Calculated properties

Q: What does r2SCAN give for YCoC (P4_2/mmc, tetragonal)?
A: The plasmonic quality −ε1/ε2 at 450 nm is 0.00, the reflectance at 450 nm is 45 % and the contrast of the reflectance between polarisations at 450 nm is 5 points.